Computed values

An In atom (neighbours O at 2.09, 2.12, 2.22 and 2.32 Å; H at 2.13 Å; nearest metal Zn at 3.00 Å; 2.13 Å from the defect) with the most spin in its sphere at an O vacancy holding one H (charge 0; as H on metal; the missing O was bonded to 1 In and 2 Ga; nearest metals Ga at 1.7 Å, In at 2.3 Å, Ga at 2.5 Å, Ga at 3.5 Å and Zn at 3.6 Å) in low-density amorphous InGaZnO4 (5.53 g/cm³) was studied in r2SCAN (remark: a learned potential made the glass; it may ionize in a larger cell; this form is never the stable one in HSE06), where its atomic s spin population ρs in the PAW sphere equals 0.109 electrons, its p-electron spin moment of the atom within its PAW sphere equals 0.059 electrons and its local d spin magnetization in the PAW sphere equals 0.007 electrons.